DFT results

HSE06 hybrid DFT run on C in Fd-3m, Al on C's site next to Be on C's site, charge 0, spin 1/2, about Cs symmetry, nucleus: Be with 6 C at 1.63 to 1.89 Å and 1 Al at 1.94 Å, part of the defect, 3.4 Å from the atom with the most spin finished: ⁹Be hyperfine eigenvalue with the smallest magnitude = 0.08 MHz, intermediate-magnitude principal ⁹Be hyperfine value = 0.78 MHz, ⁹Be hyperfine eigenvalue with the largest magnitude = 1.21 MHz
HSE06 hybrid DFT run on 4H-SiC in P63mc, B on Si's site next to Be on Si's site, 4H polytype, charge 0, spin 1/2, on the hexagonal site of Si and the hexagonal site of Si, about C1 symmetry, nucleus: Be with 3 C at 1.77 to 1.82 Å, part of the defect, 1.82 Å from the atom with the most spin (remark: the cell is far too small for this state) finished: ⁹Be hyperfine eigenvalue with the smallest magnitude = 0.28 MHz, intermediate-magnitude principal ⁹Be hyperfine value = 2.13 MHz, ⁹Be hyperfine eigenvalue with the largest magnitude = 2.62 MHz